Formula	Space group	System	Functional	Result
TiTaC2	P4/mmm	cell parameters taken from VTaC2	PBEsol	density of states within about 0.2 eV of the Fermi energy 0.280 states/eV per atom; mean Fermi velocity ⟨vF⟩ 7.053 10⁵ m/s
InSe	-	sheet, +1.6% uniaxial strain in its plane, at right angles to a shortest lattice vector	HSE06@PBE	calculated electronic band gap 1.88 eV
BAlSb2	P-4m2	+2.4% [110] uniaxial strain	PBE	mean atomic volume 24.3 Å^3/atom
Li8CoO6	P6_3cm	+2% [0001] uniaxial strain	CHGNet 0.3.0 (machine-learned potential)	mean atomic volume 9.7 Å^3/atom